crystal & space group & case & functional & remark & result \\
\hline
(100)-oriented Ag₄Pd₃ surface & Immm, #71 & d_slab = 4.2 Å & r²SCAN & - & average nearest-neighbor distance 2.750 Å; separation of the film's two opposite outermost atomic planes 2.812 Å; separation of the closest pair of atoms 2.632 Å \\
V₂ZrB₂ & I4/mmm, #139 & - & PET-OMat-S (machine-learned potential) & - & incompressibility 212 GPa \\
Ta5Ru6Ni & Immm & neutral Ru vacancy (next to 1 Ni, 5 Ru and 7 Ta), 24-atom cell, from the pure elements & HSE & doubtful: it includes the strain energy of another functional's geometry & defect formation enthalpy ΔH_f 2.14 eV \\
Mn6Fe3CoNi2 & Cm & - & MACE-MPA-0 (machine-learned potential) & - & volume 10.8 Å3/atom \\
VAg₂BaS₄ & I222, #23 & - & PET-OMat-S (machine-learned potential) & - & G_VRH 14.60 GPa; polycrystalline Young's modulus (Hill) 38.78 GPa; Poisson's ratio ν_H in the Hill approximation 0.328; polycrystalline P-wave velocity 3.526 km s⁻¹; polycrystalline shear wave velocity 1.784 km s⁻¹; Debye temperature Θ_D from the average sound velocity 206.2 K \\
(010)-oriented Al₂Si₂O₇ surface & P2₁/c, #14 & d_slab = 14.0 Å & LAK & - & VBM depth below vacuum 8.25 eV \\
Ni4Cu3Al7 & Amm2 & Ge substituting for Al (site 2 of 7), 14.3% Ge & HSE & - & density of states N(E) averaged over approximately E_F ± 0.4 eV 0.200 states/eV per atom \\
SnKF₃ & R-3, #148 & fluorine-site oxygen (O_F), 8.33% O doping & GGA-PBEsol & - & net magnetic moment of the simulation cell (spin only) 1 μ_B; largest single-site spin moment (m_max) 0.177 μ_B \\
(11-20)-oriented TlKI₂ surface & R-3m, #166 & d_slab = 4.9 Å & HSEsol & - & calculated smallest valence-to-conduction band gap at the same k-point 4.238 eV \\
Ni₄Pt₃Co₂ & C2/m, #12 & - & HSE & - & volume 13.2 Å3/atom \\
(010)-oriented Sn₂Zn₂Sr₃ surface & Immm, #71 & d_slab = 12.0 Å & r²SCAN & doubtful & density of states N(E) averaged over approximately E_F ± 0.2 eV 0.624 states/eV per atom \\
(001)-oriented Ta₃Sc₂C₄ surface & C2/m, #12 & d_slab = 13.7 Å & r²SCAN & - & calculated electronic band gap 0.00 eV \\
TaZr₂TiSe₈ & C2/m, #12 & selenium-site arsenic (As_Se) (site 1 of 4), 1 out of 16 & r²SCAN+D3(BJ) & - & density of states N(E) averaged over approximately E_F ± 0.4 eV 0.314 states/eV per atom \\
CoCrTi₂ & P4/mmm, #123 & - & GGA-PBEsol & - & E_form -0.24 eV/atom \\
Ba5SnGe2 & Fmmm & Rb substituting for Ba (14-fold site), 1 in 20 & r²SCAN & - & a-axis lattice constant 12.33 Å; length of lattice vector b 12.33 Å; unit cell dimension c 16.95 Å; average of the 14 shortest interatomic distances from the doping site 3.881 Å; change in cell volume per atom 0.194 % \\
MnAu2Sn6 & Immm & (001) surface, 21.4 Å film & r²SCAN & - & workfunction 4.47 eV \\
layered MoLiO₂ & R-3m, #166 & neutral lithium vacancy defect (Vac_Li), vs. pure elements, 28 atoms/cell & r²SCAN+SOC & doubtful: a reported test of magnetic order or of stability may not show what is said of it & defect formation enthalpy ΔH_f 1.70 eV \\
BaCoS2O8 & C2/m & - & GGA-PBEsol & - & largest single-site spin moment (m_max) 2.578 μ_B \\
Ta2O5 & Pmmn & Cr substituting for Ta, 6.25% Cr & mTASK & - & net magnetic moment of the simulation cell (spin only) 1.014 μ_B; largest single-site spin moment (m_max) 1.516 μ_B \\
(11-20)-oriented CuNi₃Ti₂ surface & P-3m1, #164 & d_slab = 4.1 Å & r²SCAN+rVV10 & - & density of states N(E) averaged over approximately E_F ± 0.2 eV 0.910 states/eV per atom \\
Ir₄BaSi₄ & I4/m, #87 & silicon-site antimony (Sb_Si), 1 out of 12 & rev-vdW-DF2 & doubtful: it includes the strain energy of another functional's geometry & substitutional energy 2.10 eV \\
InScN₂ & Pmma, #51 & nitrogen-site carbon (C_N) (next to 5 In and 1 Sc), 1 out of 16 & SevenNet-0+D3(BJ) (machine-learned potential) & - & substitutional energy 1.78 eV \\
Zn₄N₂HF & F222, #22 & - & LDA & doubtful: it includes the strain energy of another functional's geometry & enthalpy of mixing ΔH_mix from the I41/amd end members Zn₂NF and Zn₂NH 10.82 meV per atom \\
YTaO4 & I41md & (110) surface, 4.9 Å film & HSE & - & surface energy 0.69 J/m2 \\